Computed values

formula  symmetry  case  theory  remark  γ$_{surf}$ [J/m2]
SrNiO2  P212121  (111) surface, no spin  r²SCAN  may be polar  1.2
ordered BeSn$_{0.5}$Si$_{0.5}$As$_{2}$  I$\bar{4}$, No. 82  (121)-oriented surface  r²SCAN  -  0.9
Ta$_{3}$Au$_{2}$N$_{2}$  P6$_{3}$/mmc, No. 194  (0001)-oriented surface  r²SCAN  -  1.1
Cs$_{2}$Sr$_{2}$HfTi$_{2}$O$_{8}$F$_{2}$  Fmm2, No. 42  (100)-oriented surface  r2SCAN+rVV10  -  0.2
Ba$_{3}$Sc$_{2}$Te$_{2}$O$_{12}$  P$\bar{4}$m2, No. 115  (001)-oriented surface  r²SCAN  -  1.1
B$_{2}$SO$_{6}$  I$\bar{4}$2m, No. 121  (213)-oriented surface  r2SCAN+rVV10  -  0.2
OsSbP  P2$_{1}$/c, No. 14  (001)-oriented surface  r²SCAN  -  1.3
Ta$_{3}$Te$_{2}$  P4/nmm, No. 129  (001)-oriented surface  r2SCAN+rVV10  -  0.3
HgIn$_{2}$SnS$_{6}$  I4$_{1}$/amd, No. 141  (001)-oriented surface  r2SCAN+rVV10  -  0.4
Li3Nb2WO6  P-1  (10-1) surface  r²SCAN  may be polar  1.8
TlPa$_{2}$O$_{6}$  P$\bar{3}$m1, No. 164  (0001)-oriented surface  r2SCAN+rVV10  -  0.4
LiBaLaMoO$_{6}$  R3, No. 146  (0001)-oriented surface  r²SCAN  may be polar  0.8
Ba2CaB2N4  P21/c  (101) surface  r2SCAN+rVV10  -  0.9
Li$_{8}$Ca$_{5}$MgSi$_{4}$N$_{12}$  P2/m, No. 10  (20$\bar{1}$)-oriented surface  r²SCAN  -  0.8
NiGe  P2$_{1}$3, No. 198  (110)-oriented surface, no spin  r²SCAN  -  0.6
Rb3AlO3  P-1  (111) surface  r²SCAN  -  0.4
Mn4Po3Se  I-42m  (110) surface, no spin  r²SCAN  -  0.3
La$_{2}$Sn$_{2}$O$_{7}$ pyrochlore  -  (111)-oriented surface  r²SCAN  -  1.4
Na$_{2}$LuBiTe$_{4}$  P2/c, No. 13  (100)-oriented surface  r2SCAN+rVV10  -  0.5
SrZrO$_{3}$  Pnma, No. 62  (010)-oriented surface  r²SCAN  -  1.3
Ba$_{2}$SrMg$_{2}$Cu$_{2}$P$_{4}$  P$\bar{3}$m1, No. 164  (10$\bar{1}$2)-oriented surface  r²SCAN  -  0.7
KNaB2Te2O10  Pna21  (210) surface  r²SCAN  -  1.1
MgZrO$_{3}$  R3c, No. 161  (10$\bar{1}$4)-oriented surface  r²SCAN  -  1.8
CaSc$_{4}$O$_{6}$  C2/m, No. 12  (110)-oriented surface  r²SCAN  -  1.5
V$_{5}$Ge$_{3}$  P6$_{3}$/mcm, No. 193  (11$\bar{2}$1)-oriented surface  r²SCAN  -  1.9
Mg$_{3}$Hf$_{4}$Co$_{4}$Cu$_{3}$Sb$_{7}$  R3, No. 146  (3$\bar{1}$$\bar{2}$1)-oriented surface, no spin  r²SCAN  may be polar  1.5
TiO(NO$_{3}$)$_{2}$  Cmc2$_{1}$, No. 36  (110)-oriented surface  r2SCAN+U+rVV10  -  0.2
GeSi$_{2}$N$_{4}$  P6$_{3}$/m, No. 176  (10$\bar{1}$0)-oriented surface  r²SCAN  may be polar  2.9
Ni$_{2}$AlSi$_{3}$  Pn$\bar{3}$m, No. 224  (100)-oriented surface, no spin  r²SCAN  -  2.1
Mg8Ga11Sn8As27  I-4  (101) surface  r²SCAN  may be polar  0.7
ordered CsDySe$_{0.5}$S$_{1.5}$  R$\bar{3}$m, No. 166  (10$\bar{1}$4)-oriented surface  r2SCAN+rVV10  -  0.9
LiMgZrAl  F-43m  (210) surface  r²SCAN  -  1.2